DFT results

| crystal | system | method | remark | weakening of adsorption relative to the clean surface (positive if weaker) [eV] |
|---|---|---|---|---|
| Zn(C2H5)2(ads) on Zn-precovered Mo(110) with an Zn areal density of 14.3 × 10^14 cm⁻² | simulation cell of 1.12 nm² in the surface plane | r²SCAN+rVV10//rev-vdW-DF2 | the same calculation in rev-vdW-DF2 missed its lab check on clean surfaces; an adsorbed state may be short-lived; it may split as it lands | 1.04 |